GaN [P63mc], ordered alloy with Sc on 1 of 6 Ga sites, wurtzite structure, neutral Ga5ScN6 cell of symmetry P31m | DFT-r2SCAN (remark: good to about 1 Å³) | volume change per Sc atom relative to the pure host: 5.6 Å3